Task: estimate the ωB97M-V/C-PCM//B3LYP-D4 result for HF-assisted hydrolysis of the Si-Br bond of SiH(SiH3)2-Br (cluster model of halogen-etched Si) in water (3 further explicit waters, etchant at 1 mol/L, associative path) (remark: this method missed its lab check; rough, as its top isn't a saddle).
Answer: overall free-energy barrier ΔG‡ (25 °C, largest climb from the reactants or any earlier minimum) 32.5 kJ mol⁻¹ and log10(k_Eyring/s⁻¹) per bond at 25 °C with 1 mol/L etchant 7.1

Task: estimate the PBE0-D3(BJ)/SMD//B3LYP-D4 result for Al-N cleavage by aqueous acetic acid in an Al(OH)2(H2O)-NHAl(OH)2(H2O) cluster representing AlN (3 further explicit waters, etchant at 1 mol/L, a path on which the metal first binds the new group) (remark: this method missed its lab check; the metal has fewer neighbors than in many solids, so may react far more easily than its film; the metal may hold too few waters; ωB97M-V's barriers on metals are below measured ones; forms with a further bridge, which can be much lower, were left out).
Answer: overall free-energy barrier ΔG‡ (25 °C, largest climb from the reactants or any earlier minimum) 48.1 kJ mol⁻¹ and log10(k_Eyring/s⁻¹) per bond at 25 °C with 1 mol/L etchant 4.4

Q: What does LC-ωPBE-D3(BJ)/SMD//B3LYP-D4 give for the aqueous oxidation of the Si-Si bond of Si(BH3⁻)(SiH3)(OH)-SiH3 (a cluster model of silicon with boron) by peracetic acid (3 further explicit waters, etchant at 1 mol/L, one-step oxidation) (remark: this method missed its lab check)?
A: The overall free-energy barrier ΔG‡ (25 °C, largest climb from the reactants or any earlier minimum) is 131.3 kJ mol⁻¹ and the log10(k_Eyring/s⁻¹) per bond at 25 °C with 1 mol/L etchant is -10.2.

Q: What does ωB97M-V/C-PCM//B3LYP-D4 give for the attack of water that breaks the Si–Si bond of the SiGe cluster model Si(GeH3)2(OH)-SiH3 in the aqueous phase (3 further explicit waters, in pure water, an alternative to the lowest path found, associative path) (remark: this method missed its lab check)?
A: The overall free-energy barrier ΔG‡ (25 °C, largest climb from the reactants or any earlier minimum) is 120.8 kJ mol⁻¹.

Task: estimate the LC-ωPBE-D3(BJ)/SMD//B3LYP-D4 result for the aqueous cleavage of the Si-O bond of SiH-O at a corner of the cage Si4O6, whose other corners bear H (a cluster model of hydrogen silsesquioxane) by water (helped by H3PO4) (3 further explicit waters, etchant at 1 mol/L, an alternative to the lowest path found, associative path) (remark: this method missed its lab check).
Answer: overall free-energy barrier ΔG‡ (25 °C, largest climb from the reactants or any earlier minimum) 48.0 kJ mol⁻¹

Q: What does DLPNO-CCSD(T)/CBS//B3LYP-D4 plus ωB97M-V/SMD solvation give for Si-Si scission by H2O(l) (Si model cluster: Si(OH)3-SiH3) (4 further explicit waters, in pure water, an alternative to the lowest path found, associative path) (remark: this method missed its lab check)?
A: The overall free-energy barrier ΔG‡ (25 °C, largest climb from the reactants or any earlier minimum) is 109.7 kJ mol⁻¹.

Q: What does ωB97M-V/SMD//B3LYP-D4 give for the scission by aqueous HF2⁻ of the Nb–N bond in a NbO(OH)2-NHNbO(OH)2 cluster modeling the oxidized surface of niobium nitride (3 further explicit waters, etchant at 1 mol/L, a path on which the metal first binds the new group) (remark: this method missed its lab check; the metal has fewer neighbors than in many solids, so may react far more easily than its film; the metal may hold too few waters; ωB97M-V's barriers on metals are below measured ones; forms with a further bridge, which can be much lower, were left out)?
A: The overall free-energy barrier ΔG‡ (25 °C, largest climb from the reactants or any earlier minimum) is 35.4 kJ mol⁻¹ and the log10(k_Eyring/s⁻¹) per bond at 25 °C with 1 mol/L etchant is 6.6.

Task: estimate the PBE0-D3(BJ)/SMD//B3LYP-D4 result for Si-Si bond cleavage by aqueous HF in the SiH2(OH)-Si(SiH3)(GeH3)2 cluster model of SiGe (3 further explicit waters, etchant at 1 mol/L, associative path) (remark: this method missed its lab check).
Answer: overall free-energy barrier ΔG‡ (25 °C, largest climb from the reactants or any earlier minimum) 66.6 kJ mol⁻¹ and log10(k_Eyring/s⁻¹) per bond at 25 °C with 1 mol/L etchant 1.1

Task: estimate the DLPNO-CCSD(T)/CBS//B3LYP-D4 plus ωB97M-V/SMD solvation result for the wet-etch step in which aqueous OH⁻ breaks the Si-H bond of the silicon model cluster SiH(SiH3)2-H (no further explicit waters, etchant at 1 mol/L, associative path) (remark: this method missed its lab check; with so few waters the separated reactants lie too high, so the etchant seems too reactive).
Answer: overall free-energy barrier ΔG‡ (25 °C, largest climb from the reactants or any earlier minimum) 40.6 kJ mol⁻¹ and log10(k_Eyring/s⁻¹) per bond at 25 °C with 1 mol/L etchant 5.7

Task: estimate the ωB97M-V/C-PCM//B3LYP-D4 result for the aqueous oxidation of the Si-H bond of Si(GeH3)(SiH3)(OH)-H (a cluster model of SiGe) by peracetic acid (3 further explicit waters, etchant at 1 mol/L, a second alternative to the lowest path found, one-step oxidation) (remark: this method missed its lab check; probably too high, as this functional overestimates saddles with a long O-O bond).
Answer: overall free-energy barrier ΔG‡ (25 °C, largest climb from the reactants or any earlier minimum) 137.3 kJ mol⁻¹

Q: What does LC-ωPBE-D3(BJ)/SMD//B3LYP-D4 give for the Si(OH)3-NH2 + H3PO4 reaction in water (Si–N bond breaking, silicon nitride cluster model) (2 further explicit waters, etchant at 1 mol/L, associative path) (remark: this method missed its lab check; ωB97M-V's Si-N barriers are far below those from measured etch rates)?
A: The overall free-energy barrier ΔG‡ (25 °C, largest climb from the reactants or any earlier minimum) is 31.6 kJ mol⁻¹ and the log10(k_Eyring/s⁻¹) per bond at 25 °C with 1 mol/L etchant is 7.3.

Q: What does DLPNO-CCSD(T)/CBS//B3LYP-D4 plus ωB97M-V/SMD solvation give for the aqueous cleavage of the Al-O bond of Al(OH)2(H2O)-OSi(OH)3 (a cluster model of a silicate of Al) by HF2⁻ (3 further explicit waters, etchant at 1 mol/L, a path on which the metal first binds the new group) (remark: this method missed its lab check; the metal has fewer neighbors than in many solids, so may react far more easily than its film; the metal may hold too few waters; ωB97M-V's barriers on metals are below measured ones; forms with a further bridge, which can be much lower, were left out)?
A: The overall free-energy barrier ΔG‡ (25 °C, largest climb from the reactants or any earlier minimum) is 69.7 kJ mol⁻¹ and the log10(k_Eyring/s⁻¹) per bond at 25 °C with 1 mol/L etchant is 0.6.

Task: estimate the LC-ωPBE-D3(BJ)/SMD//B3LYP-D4 result for the aqueous cleavage of the Si-O bond of SiH2(OH)-OSiH3 (a cluster model of hydrogen silsesquioxane) by HF (3 further explicit waters, etchant at 1 mol/L, associative path) (remark: this method missed its lab check).
Answer: overall free-energy barrier ΔG‡ (25 °C, largest climb from the reactants or any earlier minimum) 46.2 kJ mol⁻¹ and log10(k_Eyring/s⁻¹) per bond at 25 °C with 1 mol/L etchant 4.7

Q: What does PBE0-D3(BJ)/SMD//B3LYP-D4 give for HF2⁻-mediated V–O bond scission in the V2O5 model cluster VO(OH)2-OVO(OH)2 in water (3 further explicit waters, etchant at 1 mol/L, an alternative to the lowest path found, a path on which the metal first binds the new group) (remark: this method missed its lab check; the metal has fewer neighbors than in many solids, so may react far more easily than its film; the metal may hold too few waters; ωB97M-V's barriers on metals are below measured ones; forms with a further bridge, which can be much lower, were left out)?
A: The overall free-energy barrier ΔG‡ (25 °C, largest climb from the reactants or any earlier minimum) is 37.3 kJ mol⁻¹.

Task: estimate the ωB97M-V/C-PCM//B3LYP-D4 result for the Si-O hydrolysis step in acidic wet etching of SiO2 (modeled by the Si(OH)3-OSi(OH)3 cluster) with aqueous H3O⁺ (no further explicit waters, etchant at 1 mol/L, associative path) (remark: this method missed its lab check; with so few waters the separated reactants lie too high, so the etchant seems too reactive).
Answer: overall free-energy barrier ΔG‡ (25 °C, largest climb from the reactants or any earlier minimum) 78.4 kJ mol⁻¹ and log10(k_Eyring/s⁻¹) per bond at 25 °C with 1 mol/L etchant -0.9

Q: What does DLPNO-CCSD(T)/CBS//B3LYP-D4 plus ωB97M-V/SMD solvation give for hydrolytic Si–N scission mediated by aqueous HF in a SiF3-NHSiH3 cluster representing silicon nitride (3 further explicit waters, etchant at 1 mol/L, associative path) (remark: this method missed its lab check; another path, with a much lower barrier, may be taken instead; rough, as its top isn't a saddle; ωB97M-V's Si-N barriers are far below those from measured etch rates)?
A: The overall free-energy barrier ΔG‡ (25 °C, largest climb from the reactants or any earlier minimum) is 39.0 kJ mol⁻¹ and the log10(k_Eyring/s⁻¹) per bond at 25 °C with 1 mol/L etchant is 6.0.